Computed values

[TASK] N substituting for O, with H added, near the a-HfO2/a-InGaZn4O7 interface, 0.5 angstroms inside the InGaZn4O7 (amorphous) from interface 1 (remark: one site in one model; a metastable level in HSE06; the glass itself may hold the carrier; the passivant doesn't stay bonded at the defect; the same calculation in HSE06 missed its lab check): Fermi level above the amorphous InGaZn4O7 VBM at which charge states +1 and 0 have equal formation energy = 0.19 eV
[r²SCAN] C substituting for O, with H added, near the a-Al2O3/a-InGaZn4O7 interface, 6.6 angstroms inside the InGaZn4O7 (amorphous) from interface 1 (remark: one site in one model; one charge is only metastable; the glass itself may hold the carrier; the passivant doesn't stay bonded at the defect; includes a wider rearrangement of the stack; an unsure charge correction; its depth differs with its charge; the same calculation in HSE06 missed its lab check): Fermi level above the amorphous InGaZn4O7 VBM at which charge states +5 and +3 have equal formation energy = 1.43 eV